[RPBE//PBE0-D3(BJ)] gas-phase reaction vtms → Si(CH3)2(CHCH2) + CH3, vtms: vinyltrimethylsilane, SiC5H12: enthalpy of reaction at 298 K = 326.1 kJ/mol
[ωB97M-V//ωB97X-D3(BJ)] the gas-phase reaction Al(CH3CH(CH3)O)(CH3)2 + cyclo[CH2SiH2CH2SiH2] → Al(CH2SiH2CH2SiH2OCH(CH3)2)(CH3)2, second reactant: a molecular model of a carbosilane ring of two Si; surface modeled: a low-k organosilicate (remark: not checked against measurements; the new group bends back onto the metal, which a surface may not allow; the bond is only partly broken in the product): ΔH_rxn at 298 K = -129.3 kJ/mol, Gibbs free energy of reaction at 100 °C and 1 bar = -51.9 kJ/mol, Gibbs free energy of reaction at 200 °C and 1 bar = -31.9 kJ/mol, Gibbs free energy of reaction at 300 °C and 1 bar = -12.2 kJ/mol, Gibbs free energy of reaction at 400 °C and 1 bar = 7.2 kJ/mol
[r2SCAN-D4//PBE0-D3(BJ)] gas-phase reaction TeF2 + H2O → TeF(OH) + HF (remark: not checked against measurements): enthalpy of reaction at 298 K = 4.6 kJ/mol
[PBE0-D3(BJ)//ωB97X-D3(BJ)] gas-phase reaction Pt(CH3)2(CO)2 + HCl → Pt(CH3)Cl(CO)2 + CH4 (remark: the same calculation in ωB97M-V missed its lab check on transition metals' reaction enthalpies): ΔH_rxn at 298 K = -101.1 kJ/mol
[ωB97M-V//PBE0-D3(BJ)] gas-phase reaction B(NEt2)3 + HF → BF(NEt2)2 + HNEt2 (remark: not checked against measurements): enthalpy of reaction at 298 K = -70.8 kJ/mol, ΔGr at 298 K and 1 bar = -88 kJ/mol, ΔGr at 500 K and 1 bar = -103 kJ/mol, ΔGr at 700 K and 1 bar = -117 kJ/mol
[PBE0-D3(BJ)] gas-phase reaction MoCl4(NCMe)2 + NH3 → MoCl3(NH2)(NCMe)2 + HCl, NCMe: acetonitrile (remark: not checked against measurements): enthalpy of reaction at 298 K = 44.7 kJ/mol, reaction entropy ΔSr (298 K, 1 bar) = 13 J/(mol K)
[CCSD(T)//ωB97X-D3(BJ)] gas-phase reaction HfI4 + Si(OSiH3)3 → HfI3 + SiI(OSiH3)3, second reactant: a molecular model of an E′ centre, which is a threefold Si with an unpaired electron; surface modeled: silica (remark: not checked against measurements; strong spin-orbit coupling is left out): ΔH_rxn at 298 K = 11.1 kJ/mol
[CCSD(T)//PBE0-D3(BJ)] gas-phase reaction In(OEt)3 → In(OH)(OEt)2 + C2H4 (remark: not checked against measurements): enthalpy of reaction at 298 K = 49.1 kJ/mol